Relaxed structures from a DFT study of an O vacancy near the interface of Al2O3 on In0.5Ga0.5As(110)

They can include metastable forms and reference structures, such as a clean host or a free molecule. Learned potentials proposed many of the starting structures, and made any amorphous part.

A periodic cell (Al120As108Ga60H8In48O179, charge +1, net moment 1 μB), relaxed in HSE06:
523
Lattice="11.849 12.4576 0 -11.849 12.4576 0 0.4713 -0.3127 30.4117" pbc="T T T"
As 1.611 8.293 0.126
As 1.673 4.168 0.15
As -4.339 8.308 0.247
As 7.358 8.272 0.188
As 1.742 16.705 0.184
As 1.664 20.742 0.186
As -10.197 12.502 0.3
As 7.756 16.544 0.44
As -4.062 16.614 0.426
Ga 3.111 6.229 0.476
As 1.811 12.649 0.549
Ga 3.177 18.764 0.493
Ga 9.083 14.333 0.648
Ga -2.779 14.414 0.642
Ga -2.95 18.912 0.642
Ga -2.951 6.327 0.714
Ga 8.966 10.012 0.72
Ga 2.744 10.314 0.834
Ga -9.103 10.363 0.793
As 7.754 12.266 0.819
Ga -2.846 10.155 0.882
As -4.105 12.333 0.872
Ga -9.039 14.606 0.865
Ga 3.002 14.821 0.959
H 8.585 12.274 2.092
H -3.291 12.41 2.153
In 0.28 4.141 2.372
In 0.306 8.242 2.425
In 0.281 16.667 2.381
In 0.304 20.715 2.434
In 6.08 8.242 2.482
In -11.646 12.393 2.49
In -5.723 16.669 2.514
As -1.393 18.703 2.542
As -1.333 2.06 2.614
As -1.364 6.205 2.573
As 4.445 6.213 2.577
In -5.817 8.287 2.573
As -7.43 10.335 2.593
As 4.42 10.303 2.61
In 0.147 12.51 2.611
As -7.365 14.621 2.645
As -1.368 14.609 2.629
In 6.197 16.679 2.58
As 4.494 18.659 2.596
As -1.368 22.733 2.627
As -1.298 10.317 2.719
In 5.9 12.414 2.713
In -5.984 12.455 2.756
As 4.578 14.63 2.754
As 1.718 4.145 4.597
As 1.756 8.246 4.611
As -4.142 8.296 4.588
As 7.656 8.283 4.588
As -10.101 12.431 4.623
As -4.178 16.621 4.628
As 1.73 16.627 4.6
Ga -2.785 18.685 4.634
As 1.76 20.713 4.618
Ga -2.745 6.222 4.663
Ga 3.15 6.179 4.667
Ga -8.759 10.34 4.7
Ga 3.086 10.332 4.705
Ga 9.038 10.342 4.657
Ga -2.805 10.387 4.709
As 7.643 12.429 4.681
As -4.212 12.457 4.701
As 1.77 12.451 4.659
Ga -8.759 14.54 4.715
Ga -2.83 14.546 4.676
Ga 9.05 14.501 4.651
As 7.734 16.61 4.669
Ga 3.164 18.665 4.682
Ga 3.096 14.565 4.763
As -1.444 2.043 6.72
In 0.143 4.124 6.691
As -1.432 6.213 6.744
As 4.486 6.199 6.73
In -5.752 8.279 6.694
In 0.152 8.285 6.688
In 6.086 8.268 6.699
As -7.348 10.355 6.718
As -1.433 10.373 6.742
As 4.497 10.354 6.719
In -11.691 12.434 6.707
In 0.152 12.456 6.73
As -1.451 14.521 6.729
In -5.765 16.59 6.73
In 0.142 16.6 6.695
In 6.104 16.594 6.741
As -1.453 18.669 6.718
As 4.505 18.661 6.737
In 0.144 20.736 6.684
As -1.443 22.82 6.708
In -5.778 12.45 6.808
In 6.079 12.441 6.787
As -7.375 14.522 6.766
As 4.493 14.528 6.792
As 1.719 4.126 8.786
Ga -2.805 6.201 8.823
Ga 3.093 6.198 8.778
As -4.166 8.278 8.775
As 1.733 8.283 8.765
As 7.677 8.275 8.776
Ga -8.743 10.348 8.769
Ga -2.812 10.363 8.802
Ga 3.107 10.352 8.771
Ga 9.039 10.356 8.78
As -10.109 12.428 8.787
As 1.743 12.437 8.798
As 7.674 12.435 8.844
Ga -8.757 14.515 8.839
Ga -2.808 14.512 8.824
Ga 9.046 14.503 8.81
As -4.179 16.58 8.811
As 1.721 16.589 8.786
As 7.683 16.579 8.82
Ga -2.811 18.656 8.811
Ga 3.096 18.661 8.781
As 1.728 20.737 8.763
As -4.176 12.44 8.858
Ga 3.097 14.522 8.853
As 4.483 6.189 10.812
In -5.78 8.259 10.848
As -7.347 10.349 10.793
As 4.508 10.349 10.789
As -1.458 10.357 10.85
As 4.481 18.646 10.816
As -1.461 22.812 10.839
In 0.149 -0.03 10.876
As -1.45 2.047 10.884
In 0.151 4.112 10.895
As -1.438 6.196 10.892
In 0.15 8.284 10.863
In 6.075 8.256 10.854
In -5.796 12.45 10.928
In 0.148 12.434 10.883
In 6.06 12.447 10.919
As -7.394 14.51 10.914
As -1.454 14.508 10.898
As 4.463 14.51 10.92
In -5.779 16.57 10.896
In 0.151 16.571 10.897
In 6.072 16.573 10.895
As -1.444 18.65 10.886
In 0.145 20.738 10.861
Ga 3.13 6.189 12.869
As -4.222 8.247 12.943
As 1.777 8.277 12.903
Ga -8.68 10.341 12.861
Ga 3.179 10.34 12.857
Ga -2.919 10.368 12.851
Ga 8.934 10.364 12.85
As -10.086 12.389 12.938
As 1.769 12.387 12.937
Ga 3.121 18.645 12.87
As 1.77 20.733 12.904
As 1.779 4.111 12.951
Ga -2.829 6.193 12.96
As 7.631 8.242 12.951
As -4.245 12.462 13.021
As 7.611 12.461 13.012
Ga -8.724 14.476 13.027
Ga -2.849 14.502 12.974
Ga 3.128 14.474 13.029
Ga 9.001 14.503 12.952
As -4.223 16.583 13.002
As 1.776 16.563 12.954
As 7.632 16.587 12.994
Ga -2.829 18.643 12.961
As 4.619 10.407 14.848
In 0.12 8.346 14.94
As -1.568 10.302 14.855
As -7.25 10.411 14.861
In 0.015 12.354 14.881
In 11.856 12.354 14.883
In 0.117 20.795 14.944
As -1.566 22.754 14.861
As -1.38 2.064 14.95
In 0.201 4.115 15.031
As -1.394 6.194 14.996
As 4.399 6.172 14.974
In -5.842 8.227 15.023
In 6.022 8.221 15.04
As -1.382 14.513 14.979
In 0.201 16.564 15.039
As -1.393 18.641 14.999
As 4.392 18.633 14.972
In -5.829 16.554 15.109
In 6.009 16.557 15.084
As -7.385 14.474 15.16
As 4.475 14.469 15.153
In -5.609 12.472 15.31
In 6.258 12.469 15.307
Ga 2.619 6.445 16.683
Ga -8.794 10.325 16.733
Ga 3.076 10.328 16.717
Ga 2.62 18.904 16.69
Ga -2.938 10.269 16.908
Ga 8.934 10.269 16.932
As -10.223 12.367 16.915
As 1.653 12.372 16.895
As 7.898 16.331 16.946
Ga -2.833 6.049 16.996
Ga -9.048 14.49 17.028
Ga 2.818 14.498 17.023
As -3.934 16.308 16.967
Ga -2.822 18.489 17.011
As -4.289 8.08 17.148
As 1.427 8.509 17.13
As 1.415 20.957 17.141
As 7.587 8.075 17.163
Ga 9.543 14.292 17.245
As 1.484 4.253 17.319
Ga -2.264 14.236 17.298
As 1.495 16.712 17.32
As -4.037 12.448 17.437
As 7.83 12.458 17.437
H -7.822 10.47 17.982
H 4.058 10.464 17.958
H -4.736 16.467 18.242
H 7.108 16.461 18.229
O 3.583 6.596 18.321
O -1.542 9.96 18.263
O 3.577 19.063 18.336
O -1.529 22.417 18.301
O -1.075 2.785 18.444
O -1.056 15.26 18.461
O -1.9 5.522 18.843
O -8.474 13.889 18.908
O 3.391 13.891 18.893
O -1.884 17.976 18.863
O -1.373 12.918 19.01
Al -0.546 4.402 19.078
O 10.445 12.899 19.077
O -6.887 16.482 19.148
Al -0.52 16.87 19.103
Al -0.887 11.313 19.182
Al 10.964 11.311 19.228
O 4.966 16.491 19.15
Al -9.772 12.573 19.291
Al 2.091 12.575 19.274
Al 3.777 5.248 19.404
Al 3.773 17.707 19.41
O 5.159 8.975 19.542
Al 3.848 7.81 19.563
Al -4.843 8.414 19.6
Al 7.031 8.405 19.61
O -6.715 8.993 19.575
Al 3.839 20.269 19.585
Al -2.148 9.069 19.689
O -3.837 9.841 19.671
O 8.033 9.837 19.7
O 0.778 11.156 19.679
Al -2.126 21.527 19.733
O 0.779 23.607 19.727
O -3.131 7.627 19.838
O -3.098 20.08 19.871
Al -0.716 1.789 19.959
Al -0.685 14.248 19.954
Al -7.852 15.112 20.007
Al 4.005 15.109 20.002
O -5.609 11.538 20.068
O 6.255 11.543 20.054
O 2.757 4.059 20.242
Al -2.877 6.002 20.239
O -8.672 11.243 20.25
O 3.189 11.227 20.205
O 2.759 16.508 20.238
O 1.077 1.335 20.276
O 2.275 8.327 20.315
Al -7.018 10.581 20.325
Al 4.851 10.567 20.282
O 1.099 13.793 20.269
Al -2.863 18.447 20.262
O 0.686 5.68 20.406
O -5.941 14.726 20.443
O 5.924 14.725 20.417
Al -5.632 16.442 20.409
Al 6.22 16.439 20.41
O 0.704 18.128 20.419
O 2.275 20.789 20.353
O -4.523 5.349 20.533
O 4.505 6.468 20.516
Al 1.862 10.074 20.484
O -4.516 17.8 20.541
O 4.499 18.923 20.53
Al 1.864 22.53 20.532
O -0.624 8.484 20.636
O -0.946 3.579 20.725
O -1.81 10.707 20.722
Al -3.777 11.166 20.749
O -0.895 16.035 20.746
O -0.582 20.955 20.681
O 10.057 10.696 20.777
Al 8.079 11.165 20.777
Al -5.561 13.099 20.771
Al 6.291 13.1 20.764
Al 0.757 7.376 20.882
Al 0.774 19.815 20.907
O -3.831 12.945 21.109
O 8.019 12.946 21.125
O -5.176 7.912 21.378
O 6.694 7.899 21.383
Al 1.63 4.602 21.491
Al 1.641 17.029 21.503
Al 5.912 6.291 21.604
Al 5.917 18.745 21.604
O -1.215 13.63 21.67
O 10.639 13.645 21.71
O -8.335 14.567 21.684
O 3.534 14.57 21.68
Al 1.82 1.764 21.8
Al 1.845 14.202 21.81
O -2.057 5.906 21.862
Al -0.71 9.908 21.932
O -6.432 16.937 21.921
O 5.433 16.927 21.93
O -2.029 18.341 21.88
O 5.013 10.123 22.042
Al -0.686 22.365 21.983
O 1.12 9.894 22.071
O -6.888 10.152 22.103
O -6.636 12.837 22.089
O 5.21 12.847 22.077
Al -1.677 4.171 22.229
Al -2.863 13.831 22.228
Al 8.976 13.844 22.24
O 1.171 22.386 22.153
Al -1.635 16.606 22.255
O -4.109 10.446 22.384
O 7.764 10.444 22.408
O 1.113 3.185 22.526
Al -5.412 9.218 22.533
Al 6.463 9.213 22.534
O -3.125 15.564 22.608
O 1.146 15.621 22.55
O 8.71 15.576 22.622
O 2.586 5.437 22.711
O 0.536 7.054 22.692
O 2.607 17.873 22.711
O 0.556 19.5 22.717
O 1.367 12.932 22.942
Al -1.245 7.128 22.982
Al -0.401 12.848 23.026
O -10.473 12.947 22.977
Al -7.06 14.4 22.996
Al 4.807 14.407 23.003
Al -1.229 19.566 23.004
Al 11.426 12.853 23.073
O 5.151 6.575 23.162
O -1.451 8.852 23.165
O -0.888 11.222 23.224
Al 4.74 11.538 23.166
Al -7.107 11.568 23.241
O 5.181 19.017 23.174
O -1.433 21.295 23.2
Al 4.277 5.013 23.324
O 11.026 11.207 23.302
Al 4.296 17.453 23.337
Al 1.979 9.742 23.624
O -0.762 4.351 23.709
O 3.103 11.078 23.723
O -2.966 12.872 23.714
O 8.92 12.864 23.714
O -0.723 16.759 23.74
Al 1.95 22.088 23.712
O 2.848 8.216 23.829
O 2.872 20.605 23.834
Al 1.923 6.634 23.9
Al -3.907 11.345 23.931
O -5.435 14.397 23.892
O 6.427 14.405 23.888
Al 1.949 19.039 23.912
Al 7.921 11.366 23.965
O 4.222 15.847 24.047
O -7.61 15.856 24.038
O -8.656 10.859 24.131
Al -4.279 15.724 24.101
Al 7.553 15.735 24.128
O -5.706 8.697 24.171
O 6.109 8.683 24.166
O 6.214 11.614 24.161
O -5.606 11.652 24.195
O -7.786 13.165 24.17
Al 0.43 2.965 24.286
O 4.144 13.239 24.253
Al 0.491 15.321 24.327
O -0.704 1.527 24.394
Al 4.474 7.65 24.374
Al 2.419 12.716 24.432
O -0.723 13.956 24.356
Al 4.513 20.074 24.399
Al -1.121 10.034 24.547
Al -9.53 13.002 24.492
O -1.742 6.7 24.613
O -1.732 19.102 24.616
Al -1.142 22.466 24.599
O -4.954 17.17 24.651
O 6.916 17.196 24.694
O 0.696 9.791 24.805
O 3.547 6.035 24.89
O -2.964 10.25 24.947
O 3.581 18.454 24.902
O 0.687 22.111 24.915
O 2.031 2.213 24.979
O 8.859 10.256 24.958
O 2.022 14.466 24.983
Al -0.655 5.303 25.239
Al -2.366 13.712 25.217
Al 9.457 13.711 25.223
Al 5.862 13.039 25.26
Al -5.863 13.104 25.26
Al -0.618 17.711 25.255
O 0.867 6.349 25.371
O -3.065 15.344 25.352
O 8.773 15.343 25.378
O 0.893 18.785 25.388
Al 3.625 15.091 25.519
Al -8.175 15.224 25.571
O 0.191 3.804 25.841
Al 6.512 8.424 25.868
Al -5.296 8.493 25.889
O 7.644 12.853 25.931
O 0.246 16.204 25.877
Al -8.544 10.994 25.965
O 1.95 11.954 25.958
O -9.822 12.217 26.034
O -4.156 12.903 25.97
O -4.317 7.004 26.119
Al -2.564 7.027 26.149
O -7.029 8.157 26.107
O 4.764 8.168 26.119
O -4.347 19.412 26.063
Al -2.594 19.423 26.132
O -1.009 10.454 26.336
O -6.941 11.437 26.31
O 4.9 11.587 26.271
O -6.85 14.24 26.337
Al -5.051 17.722 26.277
Al 6.819 17.762 26.317
O 4.978 14.249 26.409
O -1.082 22.723 26.382
Al 0.784 10.631 26.465
Al 3.722 5.612 26.614
Al 3.755 17.994 26.613
O 2.963 3.971 26.72
O -1.717 5.591 26.734
Al -2.829 10.134 26.75
O 2.974 16.363 26.698
O -1.669 18.042 26.745
Al 8.982 10.041 26.763
O 2.516 22.131 26.826
Al 0.653 22.363 26.764
O 7.119 9.73 26.886
O -4.695 9.808 26.906
O 9.973 13.776 26.904
O -1.773 13.866 26.871
O 5.316 5.442 27.049
O 2.297 9.766 27.032
Al 3.321 11.29 26.98
Al 1.075 6.771 27.149
Al -2.908 15.483 27.147
O 5.338 17.902 27.103
Al 1.173 19.23 27.124
Al 1.292 3.615 27.206
Al 8.893 15.491 27.173
O -2.348 8.398 27.273
Al 1.326 16.096 27.27
O -2.415 20.769 27.257
O 2.817 6.963 27.398
Al 3.577 8.596 27.404
O 2.889 19.37 27.412
Al 5.839 10.76 27.53
O -4.18 16.721 27.48
O 7.637 16.726 27.532
Al 3.736 20.975 27.498
O 0.295 20.687 27.574
Al -6.1 10.696 27.672
Al -3.974 12.777 27.725
Al 7.949 12.781 27.675
O 0.89 1.936 27.796
Al -10.121 12.748 27.803
O 0.709 5.175 27.955
O 9.041 11.4 27.963
O -2.797 11.462 27.98
O 0.727 17.689 27.952
O 0.486 23.877 27.958
O 0.451 11.672 28.093
O 3.333 12.714 28.125
Al -6.917 13.633 28.072
Al 4.958 13.566 28.07
O 0.951 14.495 28.072
Al -0.818 1.813 28.21
O 4.478 9.903 28.195
O -8.491 12.997 28.227
Al -0.808 14.309 28.238
O -1.514 3.456 28.289
Al -1.031 5.16 28.306
O -5.596 12.297 28.303
O 6.306 12.289 28.295
O -3.826 14.416 28.285
O 7.949 14.416 28.274
O -1.502 15.946 28.324
Al -1.013 17.633 28.332
O -7.1 9.528 28.462
Al -1.199 20.673 28.589
Al 1.641 12.906 28.668
Al 10.701 11.435 28.75
Al -1.19 11.479 28.822
Al -4.929 15.736 28.858
Al 6.841 15.708 28.874
Al -1.931 8.191 29.004
O -6.443 14.976 29.041
O 5.331 14.887 29.118
O -1.356 19.031 29.332
O -1.486 6.478 29.369
O -1.352 9.816 29.533
O 10.664 13.123 29.478
O -1.193 13.192 29.541
O -1.279 22.228 29.466
H 4.657 5.964 29.738
H 4.744 18.438 29.776
